Compound	Space group	System	Theory	Cohesive stress at a rigid separation of 0.25 Å [GPa]	Cohesive stress at a rigid separation of 0.45 Å [GPa]	Cohesive stress at a rigid separation of 0.65 Å [GPa]	Cohesive stress at a rigid separation of 0.9 Å [GPa]	Cohesive stress at a rigid separation of 1.4 Å [GPa]	Cohesive stress at a rigid separation of 2.2 Å [GPa]
cubic iridium	Fm-3m	(111) cleavage with Ta replacing Ir atoms at the fracture plane, 3.91 Ta per nm² or 1 per 4 primitive cells of the plane, neutral cell, cut between atomic planes 2.22 Å apart	DFT (r2SCAN)	37.3	43.5	40.4	32.3	16.7	4.70